Calculated properties

Formula, Space group, System, Functional, Remark, Result
the reaction AlH(CH3)2* → AlH(CH3)* + CH3* on Al/Rh-terminated RhAl(110) precovered with 15.8 Rh per nm², -, 1.01 nm² cell, RPBE//rev-vdW-DF2, this method puts whole depositions too far uphill; a bond is so stretched that an adsorbate may be little more than its pieces; a pose with a barely broken bond is lower; an adsorbed state may be short-lived; it may split as it lands, reaction energy with each species adsorbed separately -0.25 eV
"Si0.5Ge0.5(100)-(2×1), with one Cl on each dimer atom", -, "F atom (bonded to Ge of the surface) of reacted NF3 (split into FN (on Ge and Si), F (on Si) and F (on Ge)), coverage 0.82 per nm²", r2SCAN on r2SCAN+rVV10 geometries, one random arrangement of the alloy; other products may be lower, net Bader charge of the fluorine atom in the ground state -0.74 e; Bader charge of F with the core hole (hole charge included) -0.03 e; change in adsorbate Bader electron population from the ground state to the core-hole state (overestimates electron transfer) 0.27
"*MoF5 + *H → *MoF4 + *HF on tetragonal MoSi2(112), Si-terminated, with 7.3 H/nm² preadsorbed", -, 1.24 nm² cell, harmonic transition-state theory on r2SCAN+rVV10//rev-vdW-DF2, "the same calculation in rev-vdW-DF2 missed its lab check on clean surfaces' barriers; the surface itself rearranges; the layer rearranges into a higher form than its reference, and a lower one may exist; the path may rise further; only an estimate, as no saddle converged; may be too fast, as any rise to the separated fragments isn't counted; further bonds break past the saddle", base-10 logarithm of the per-site forward rate constant in s⁻¹ at 200 °C and unit coverages -9.7; base-10 logarithm of the per-site forward rate constant in s⁻¹ at 300 °C and unit coverages -5.7; base-10 logarithm of the per-site forward rate constant in s⁻¹ at 400 °C and unit coverages -2.8
diamond cubic silicon, "Fd-3m, no. 227", "Au_Si–Se_Si complex, net spin 2 μB at charge +1 and 1 μB at charge 0", HISS, the spin is unsure; such values missed their lab check, "vertical transition energy for radiative electron capture, initial charge state +1 0.57 eV; vertical photoionisation energy for electron release from charge state 0 0.92 eV; E_em for hole capture at q = 0 (vertical, if radiative) 0.50 eV; Franck-Condon photoionization energy for hole release from charge +1 0.85 eV"
amorphous 1:3:6 indium-gallium-zinc oxide, -, "O atom (bonded to 1 In and 3 Zn at 1.92 to 2.11 Å), defect-free, quenched sample 5", LAK on r2SCAN geometries, such values missed their lab check; a learned potential made the glass, C_Q(¹⁷O) -2.65 MHz
cubic gallium(III) arsenide, -, "Mn_Ga, charge 0, spin 2, about C3v symmetry, nucleus: As with 4 Ga at 2.44 to 2.45 Å, 6.21 Å from the atom with the most spin, mean of 6 alike", PBEsol on HSE06 geometries, -, ⁷⁵As NQCC -4.57 MHz; local spin population from Voronoi analysis 0.007 electrons
"thermal ALD of ruthenium on the (10-15) surface of Ru from (ethylcyclopentadienyl)(2,4-dimethylpentadienyl)ruthenium, then O2, then H2", -, "doses: 10 Pa for 2 s then 100 Pa for 10 s then 100 Pa for 10 s, with 5 s purges, dmpd: 2,4-dimethylpentadienyl", a mean-field microkinetic model on r2SCAN+rVV10//rev-vdW-DF2 (worse than guessing on published processes), "this model missed its lab check; every site acts as a step edge in the model; the precursor already loosens a ligand as it lands; the model has no sink for the precursor's carbon, so any that stays limits growth", low-temperature edge of the ALD window for temperatures scanned from 50 to 400 °C 175 °C
H-covered Ge(111), -, "reaction SnCl2(g) + H* → SnHCl2* (insertion in a surface bond) at a surface Ge atom, 1.25 nm² cell", r2SCAN+rVV10, -, "d(Sn-Ge) of the new bond, product 2.62 Å; d(Sn-H) of the new bond, product 1.71 Å"
AlSb (F-43m) at 6.25% Cd occupancy of the Al site (1.1×10²¹ Cd atoms per cm³), -, "periodic array of neutral dopants, at the undoped r2SCAN+rVV10 lattice, no spin-orbit coupling", r2SCAN meta-GGA, not checked against measurements, E_v(doped) − E_v(undoped) for the lowest sublevel of the split edge -0.663 eV; spectral weight of the lowest VBM-derived level 8 %; shift of the second-lowest VBM sublevel (doped − undoped) 0.164 eV; spectral weight (SW) of the second lowest of the levels split from the top of the valence band 90 %
α-quartz SiO2(0001) slab with geminal silanols at 9.7 per nm², -, "band of the O-H stretch of hydrogen-bonded OH bonded to Hf and Si (one mode per cell) at the reacting site after the step O-H* + HfCl4 → O-HfCl3* + HCl, 1.4 nm² cell", DFT (PBEsol), not checked against measurements; the product may have lower forms, per-cell infrared absorption intensity for light polarized normal to the surface 23 km/mol
"ZnO(10-10) (wurtzite, clean surface)", -, "C atom (in C2H6N; bonded to 3 H and N; one of 2 alike) of the adsorbed product of the step ZrCp(NMe2)3 → Zr(C5H5)(NMe2)2* + NMe2*, coverage 0.75 per nm²", HSE06 ΔSCF on r2SCAN+rVV10 geometries, "its lab check passed, but had no case like this; the product may have lower forms", "C 1s core ionization energy (relative to the vacuum level of the surface with no adsorbate, calibrated using one experimental peak) 290.12 eV"
perovskite CaTiO3 with 1 K on the Ca site and 1 Ta on the Ti site in 8 formula units, -, "one quasi-random cell, stress-free, space group P1, pseudocubic axes a ≤ b ≤ c", r2SCAN+rVV10, not checked against measurements; the perovskite cell's tilts and polarity may come from its cation order, mean angle subtended at a shared anion by adjacent octahedral cations 156.4 deg; max. cell-angle deviation from 90° 0.7 deg
regular O atom (as a self-trapping site) near the interface of amorphous Al2O3 on amorphous InGa3Zn2O8, -, "5.8 Å into the amorphous InGa3Zn2O8 from interface 1, at a site bonded to 1 Ga + 2 In", HSE06 hybrid DFT, one site in one model, total spin magnetization in charge state 0 0.00 μB
adsorbate-free Mo(110), -, "band of the wag of CH2 bonded to C and Ru (the higher in wavenumber of 2 such; one mode per cell) at the reacting site after the step Ru(dmbd)(CO)3 → Ru(dmbd)(CO)2* + CO* (dmbd = 2,3-dimethylbutadiene), 1.1 nm² cell", rev-vdW-DF2, such values missed their lab check in r2SCAN+rVV10; the product may have lower forms, band position (harmonic approximation) 914 cm-1
F on O's site in amorphous In-Zn oxide (In:Zn = 5:1), -, "at an O site originally bonded to In at 2.04 Å, In at 2.06 Å, In at 2.08 Å", HISS, "a learned potential made the glass; not checked against measurements; one site in one model; one of its charges may have a lower form; the ion has left its site, so it's more like an interstitial near a neutral vacancy; it settled at another place or with other bonds", trap depth E_c − E_t (1+/1-) -0.73 eV
amorphous In-Ga mixed oxide with a molar In-to-Ga ratio of 1:2, -, "O atom (bonded to 2 In and 1 Ga; 1.96 Å from the defect) at interstitial H (charge -1; as a hydroxyl; nearest metals Ga at 2.5 Å, Ga at 2.6 Å, In at 2.8 Å, In at 3.0 Å and In at 3.1 Å)", HSE06 on r2SCAN geometries, "such values missed their lab check; a learned potential made the glass; metals trap two of the electrons, and in HSE06 such forms are almost never as stable as charge +1; includes a lasting rearrangement of the glass", C_Q(¹⁷O) 5.64 MHz
bare Ir(111) substrate, -, "ordered monolayer of the carboxylic acid C7H5F9O2 (R-COOH → RCOO* + ½ H2, R = 1H,1H,2H,2H-perfluorohexyl), 2.24 molecules per nm², 1 per cell", r2SCAN+rVV10 on rev-vdW-DF2 geometries, not checked against measurements, work function of the surface without the monolayer 5.64 eV
"As dangling bond (backed by one Al, one Ga and one In) near the interface of Al2O3 on As-terminated In0.5Ga0.5As(001)", -, "1.0 Å into the In0.5Ga0.5As from interface 2, the lower As-terminated (001) face of In0.5Ga0.5As against Al2O3, total charge 0, reaction: As-H → bare As + H on a nearby anion", r2SCAN + transition-state theory with a kT/h prefactor, "one path at one site in one model; may include a change elsewhere in the stack; more than one step, with one saddle converged; not checked against measurements", log10 of the zero-point-energy-corrected forward reaction frequency in Hz (s⁻¹) at 125 °C 1.8; log10 of the zero-point-energy-corrected forward reaction frequency in Hz (s⁻¹) at 400 °C 6.6; common logarithm of the zero-point-corrected back-reaction rate in s⁻¹ at 125 °C 8.2; common logarithm of the zero-point-corrected back-reaction rate in s⁻¹ at 400 °C 10.3
gas-phase reaction MoO2(acac)2 + C6H5OH → MoO2(OC6H5)(acac) + Hacac, -, "second reactant: a molecular model of a phenolic hydroxyl; surface modeled: an oxidised carbon mask, or a resist; Hacac: acetylacetone (enol), acac: acetylacetonate", r2SCAN-D4//ωB97X-D3(BJ), not checked against measurements, enthalpy of reaction at 298 K 17.5 kJ mol⁻¹
amorphous silicon oxyfluoride (SiOF) whose F atomic fraction is 7% (represented by Si36F8O68), -, "reaction Si-O + H2S → Si-SH + H-O of one molecule with one Si-O bond, at one 1.59 Å bond picked as typical, with the attacked Si bonded to 1 F and 3 O, and the leaving O to 2 Si at an angle of 153° to the bond", transition-state theory on r2SCAN+rVV10, "not checked against measurements; the glass is a bond-switching model; rough, as the saddle's unstable mode wasn't resolved; the attacked bond doesn't fully break; no tunnelling or back reaction", "log10 of the frequency factor in s⁻¹ at 25 °C, zero-point term included 11.7; intrinsic rate constant at 400 °C with the molecule in place at the bond (log10 of the value in s⁻¹) -6.0; log10 per-bond rate (s⁻¹, equilibrated with 1 bar of gas, 400 °C) -11.5; log10 of the frequency factor in s⁻¹ at 400 °C, zero-point term included 11.6; intrinsic rate constant at 900 °C with the molecule in place at the bond (log10 of the value in s⁻¹) 1.4; log10 per-bond rate (s⁻¹, equilibrated with 1 bar of gas, 900 °C) -4.5"
SrF2(111), -, "reaction Sr(dmae)* + F* → Sr vacancy + SrF(dmae)(g) (dmae = 2-dimethylaminoethoxide) at a top Sr atom (originally bonded to 7 F), 1.29 nm² cell", RPBE//r2SCAN+rVV10, not checked against measurements, desorption energy (E_des) of the etch product 4.53 eV
"single nickel adatom at an A-type step, with its square microfacet, on Mg(0001)", -, -, DFT (PBEsol), "the same calculation in r2SCAN+rVV10 missed its lab check on barriers; the adatom is metastable, as it's lower once it enters or rearranges the surface; it may sink or react before it hops", "E_a for hopping on the upper terrace 0.134 eV; ledge diffusion barrier, hopping at the foot of the step 0.760 eV; E_a for step descent by exchange (initial state at the upper step edge) 0.134 eV; Ehrlich–Schwoebel barrier for exchange (step-descent saddle energy minus terrace saddle energy) 0.000 eV"
TiN(111)/o-Hf0.5Zr0.5O2/TiN(111) heterostructure with extra O at an areal density of 5.6 nm⁻², -, O atom (bonded to 1 Hf at 2.07 Å and 3 Ti at 2.09 to 2.34 Å; 2.9 Å from the defect's centre; 1.3 Å outside the electrode's outer plane that the polarization points towards) at Cl on N's site (0.9 Å into the electrode from the electrode's outer plane that the polarization points towards) in a stack, PBEsol ΔSCF on r2SCAN geometries, atoms' shifts narrowly missed their lab check; one small model of the interface; the oxide has a head-to-head domain wall; the shift's zero is unsure by a few tenths of an eV, O 1s core-level shift vs. the average line 3–5.5 Å from the metal in pristine orthorhombic Hf0.5Zr0.5O2 -0.36 eV; initial-state part of the O 1s shift (relative to the mean line 3 to 5.5 Å from the metal in the orthorhombic Hf0.5Zr0.5O2 without the defect) 0.19 eV; final-state (screening) part of the O 1s shift (relative to the mean line 3 to 5.5 Å from the metal in the orthorhombic Hf0.5Zr0.5O2 without the defect) -0.55 eV
ordered Hf0.5Zr0.5O2, "Pc, no. 7", "W_Hf–H_i complex, net spin 1 μB at charge 0 and 2 μB at charge -1, in a metastable form at charge -1", DD-r2SCAN, -, ΔQ (0/-1) 4.70 amu^½ Å; largest atomic displacement between the 0 and -1 charge states 0.61 Å